{"compound": "interstitial H near the Ge(001)/Al2O3 interface", "system": "0.9 Å into the amorphous Al2O3 from interface 1, the upper (001) face of Ge against Al2O3, bonded to 1 O at charge +1, bonded to 1 O at charge -1", "method": "HSE06 hybrid DFT", "remark": "one site in one model; a metastable level; includes a wider rearrangement of the stack; the H stays a proton, with its electrons on the stack's own atoms; this method missed its lab check", "(+1/0) charge transition level above the Ge VBM [eV]": 0.54, "E_C − E_t (+1/0, Ge) [eV]": 0.12, "thermodynamic charge-state transition energy (+1/0) measured from the valence band top of amorphous Al2O3 [eV]": 2.82, "separation between the amorphous Al2O3 conduction-band edge and the +1/0 trap level, E_C − E_t [eV]": 2.62}
{"compound": "interstitial H near the Ge(111)/GeO2 interface", "system": "d = 6.2 Å into Ge from interface 1, 2-fold Ge coordination for q = +1, 1-fold for q = -1", "method": "r2SCAN meta-GGA", "remark": "one site in one model; the same calculation in HSE06 missed its lab check", "(+1/-1) charge transition level above the Ge VBM [eV]": 0.16}
{"compound": "interstitial H near the Ge(001)/SiO2 interface", "system": "1.0 Å deep in the amorphous SiO2 measured from interface #2, number of O bonds 1 for charge +1 e and 1 for charge -1 e", "method": "HISS", "remark": "one site in one model; includes a wider rearrangement of the stack; the H stays a proton, with its electrons on the stack's own atoms; the same calculation in HSE06 missed its lab check", "(0/-1) charge transition level above the Ge VBM [eV]": 0.82}
{"compound": "an O vacancy near the interface of HfO2 on Ge(001)", "system": "0.2 Å into the amorphous HfO2 from interface 2, the lower (001) face of Ge against HfO2, at a site bonded to 2 Ge + 1 Hf", "method": "HSE06 hybrid DFT", "remark": "one site in one model; one charge is only metastable; this method missed its lab check", "(-1/-2) charge transition level above the Ge VBM [eV]": 0.80, "E_C − E_t (-1/-2, Ge) [eV]": -0.14, "thermodynamic charge-state transition energy (-1/-2) measured from the valence band top of amorphous HfO2 [eV]": 2.59, "separation between the amorphous HfO2 conduction-band edge and the -1/-2 trap level, E_C − E_t [eV]": 2.97}